First-principles data

PbNiB2O6 [R-3] was studied in r2SCAN+U, where its formation energy equals -1.94 eV per atom.
BiCu3Ni4O12 [Im-3] was studied in r²SCAN, where its formation energy equals -0.94 eV per atom.
Within r²SCAN, Ta3Al2N [P4132] is found to have a formation energy of -0.72 eV per atom.
Li2O [Pnma] was studied in r²SCAN, where its formation energy equals -1.89 eV per atom. In experiments on Li2O (Fm-3m), the formation enthalpy is -594 kJ/mol (298 K).
Within r2SCAN+U, KNa2BaFeTi3Si4O18 [P1] is found to have a formation energy of -2.98 eV per atom.
Within r2SCAN+U, TlCrS2O8 [C2/m] is found to have a formation energy of -1.73 eV per atom.
Within r2SCANh, Cu2Sr3O4Cl2 [I4/mmm] is found to have a formation energy of -2.24 eV per atom.
Within r²SCAN, SrSi6 [Cmcm] is found to have a formation energy of -0.08 eV per atom.